Si interstitial defect near the interface between SiO$_2$ and the underlying Si$_3$N$_4$, depth 6.6 Å in amorphous Si$_3$N$_4$ measured from interface 2, 4 N bonds in the +4 charge state, 1 H + 2 N + 1 Si bonds in the -2 charge state / TASK (remark: one site in one model; includes a wider rearrangement of the stack; the defect moves or rebonds away from this site; not converged with the cell's size; its depth differs with its charge; the same calculation in HSE06 missed its lab check) / 0/-2 CTL referenced to the VBM of amorphous Si$_3$N$_4$ 2.64 eV